According to MS-B86bl, Sc2ZrMg (space group Pmmm) has a formation energy from the elements of 0.04 eV/atom.
At the PET-MAD-S 1.6 (machine-learned potential) level, Al5 As1 P2 Sb2 (space group I-4m2, #119) shows a bulk modulus K of 64 GPa.
According to r2SCAN meta-GGA, roquesite (copper indium disulfide) has a unit cell dimension a of 5.521 Å, a unit-cell edge length c of 11.13 Å, a theoretical density of 4.746 g/cm3, a nearest-neighbor distance averaged over all atoms of 2.356 Å, a minimum first-shell distance around In of 2.491 Å and a maximum distance from In to its first-shell neighbors of 2.491 Å. Experimentally, CuInS2 (I-42d) has a = 5.528, c = 11.08 Å (chalcopyrite, 298 K) and a density of 4.75 g/cm³ (chalcopyrite).
At the optB88-vdW level, Al1 Cu1 Pt2 (space group P4/mmm, #123) shows a volume per atom of 14.2 Å3/atom.
According to DFT (PBEsol), C2 N2 Nb3 Ti1 (space group Pmm2, #25) has a volume per atom of 10.5 Å3/atom.
According to HSE06 hybrid DFT, ordered In0.25Al0.75N (space group Pm, #6) (+2% isotropic strain within the (010) plane) has a theoretical smallest direct gap of 3.025 eV.
At the DFT-LDA level, Al1 P1 S1 Si1 (space group P3m1, #156) (remark: doubtful: it includes the strain energy of another functional's geometry) shows a formation energy from the elements of -0.57 eV/atom.
According to DFT (PBEsol), Br6 Cs2 Fr1 K3 (space group C2/m, #12) has a polycrystalline P-wave velocity of 2.462 km/s, a transverse sound velocity vt of the polycrystalline aggregate of 1.335 km/s and a Debye temperature from elastic wave velocities of 128.7 K.
According to r2SCAN meta-GGA, Ag1 O4 P1 Sr1 (space group Cmcm, #63) has an electron effective mass m* of 0.43 mₑ.
At the HSE06 hybrid DFT level, As1 Ca1 Ni2 Si1 (space group I4mm, #107) shows a theoretical E_gap of 0.00 eV.
At the DFT (PBEsol) level, GaAl3N3As (space group R3m) shows a density of states within about 0.2 eV of the Fermi energy of 0.167 states/eV per atom.
According to r2SCAN meta-GGA, Ag1 Cd2 Ga1 Se4 (space group I-42m, #121) has a formation energy from the elements of -0.65 eV/atom.